crystal  case  method  remark  result
H-covered 3C-SiC(001)-2×1  band of the Si-H stretch of SiH bonded to two C and Si (one mode per cell) at the reacting site after the step CH3(g) + H* → CH4(g) (at a surface Si atom), cell area 1.5 nm²  r2SCAN+rVV10  the product may have lower forms  harm. freq. 2169 1/cm; ν_anh (Morse estimate) 2090 1/cm; vibrational wavenumber in the harmonic approximation with hydrogen exchanged for deuterium 1560 1/cm
amorphous mixed oxide of indium, gallium and zinc in the atomic proportions 1:3:2  O atom (bonded to 2 Ga and 1 Zn; 2.88 Å from the defect) at interstitial H (charge -1; as H on metal; nearest metals Zn at 1.6 Å, In at 2.1 Å, Ga at 2.4 Å, Ga at 3.1 Å and Ga at 3.2 Å)  LAK on r2SCAN geometries  such values missed their lab check; a learned potential made the glass; usually not the lowest form at this charge; includes a lasting rearrangement of the glass  ¹⁷O C_Q 4.86 MHz
alpha-Ge  Pt on a lattice site (Pt_Ge), neutral charge state  r2SCAN meta-GGA  rough, as its electronic state depends on the k-points  dNN(Pt–Ge) 2.38 Å; bond-stretching force constant k between Pt and its nearest Ge neighbor 9.6 eV/Å²; Pt–Ge distance (2nd to 4th nearest Ge atoms) 2.40 Å; Pt–Ge stretching force constant for the 2nd to 4th nearest Ge atoms 8.1 eV/Å²
NiCp2 adsorbed on amorphous SiO2 with 4.1 OH per nm²  coverage 0.69 per nm², intact  r2SCAN+rVV10  one small patch, and a learned potential made the glass; the surface is metastable, as it has a lower form  net charge of the adsorbed species by Bader partitioning 0.06 e; VL shift upon adsorption -0.08 eV; adsorbate spin magnetic moment from Hirshfeld partitioning (absolute value) 1.96 Bohr magnetons
rutile-type TiO2 with 1 Mg and 2 Ta substituted on the Ti sublattice per 8-formula-unit cell  energetically preferred among the configurations studied, mechanically free, space group No. 44 (Imm2)  r2SCAN+rVV10  not checked against measurements  effective coordination number of Ti 5.9; largest deviation of Ti from its ideal lattice site 0.09 Å; average distance from Mg to its bonded neighbors 2.057 Å; minimum first-shell bond length R_min of Mg 2.036 Å; effective coordination number of Mg 6; largest deviation of Mg from its ideal lattice site 0.01 Å
free-standing HfO2 slab (parent phase: polar orthorhombic Pca21, orientation: (010), cation layers: 8)  polar axis along c, clean surfaces  r2SCAN+rVV10  not checked against measurements  ⟨d_bond⟩ in cation layer 1 from the surface (both faces averaged) 2.075 Å; ⟨d_bond⟩ in cation layer 2 from the surface (both faces averaged) 2.127 Å; ⟨d_bond⟩ in cation layer 3 from the surface (both faces averaged) 2.135 Å; ⟨d_bond⟩ in cation layer 4 from the surface (both faces averaged) 2.131 Å
Mo(OH)(ad) + H(ad) → Mo(ad) + H2O(ad) on Mo(111)  -  RPBE//rev-vdW-DF2  the saddle is only one stage's, and another may be higher; DFT didn't follow the whole path  ETS − EIS, with the reactants adsorbed separately as the initial state 1.92 eV
the reaction AlBrCl3* → AlBrCl2* + Cl* on Al-terminated γ-TiAl(110)  -  harmonic transition-state theory on RPBE//rev-vdW-DF2  DFT didn't follow the whole path  log10 of the forward rate constant in s⁻¹ at 200 °C 4.3; log10 of the forward rate constant in s⁻¹ at 300 °C 5.8; log10 of the forward rate constant in s⁻¹ at 400 °C 6.9; common logarithm of the rate constant of the back reaction in s⁻¹ per site, at 300 °C and unit coverages 2.2
free-standing ZrO2 slab (parent phase: polar orthorhombic Pca21, orientation: (101), cation layers: 8)  polar axis along c, 1×2 cell, OH⁻ added to the positive face and H⁺ to the negative face, 1 of each per 74 Å² cell  one-shot HSE06 on r2SCAN+rVV10 orbitals and geometries  not checked against measurements  parent bulk phase energy with the monoclinic (P21/c) bulk set to zero 62.4 meV per cation
amorphous InGaZnO4 of low density (5.24 g/cm³)  O atom (bonded to 1 In, 1 Ga and 1 Zn; 3.31 Å from the defect) at an O vacancy (charge 0; the missing O was bonded to 1 In, 1 Ga and 2 Zn; nearest metals Ga at 1.5 Å, In at 1.9 Å, Zn at 2.4 Å, Zn at 2.5 Å and Zn at 3.6 Å)  LAK on r2SCAN geometries  such values missed their lab check; a learned potential made the glass  ¹⁷O C_Q 3.97 MHz
amorphous mixed oxide of indium, gallium and zinc in the atomic proportions 5:1:3  In atom (bonded to 5 O; 2.81 Å from the defect) at interstitial H (charge -1; as a hydroxyl; nearest metals Ga at 2.4 Å, Ga at 2.6 Å, Zn at 2.6 Å, In at 2.7 Å and In at 2.8 Å)  HSE06 on r2SCAN geometries  such values missed their lab check, which had only other elements; a learned potential made the glass; it may ionize in a larger cell; metals trap two of the electrons, and in HSE06 such forms are almost never as stable as charge +1; includes a lasting rearrangement of the glass  C_Q(¹¹⁵In) -140 MHz
atomic H adsorbed on fluorinated rutile SnO2(110), with 4.7 terminal F and 4.7 bridging F per nm²  coverage 0.78 per nm²  r2SCAN+rVV10  a self-trapped state could be lower; the gap nearly closes, so it's sensitive to the cell and method  shortest adsorbate–surface H–F distance 1.15 Å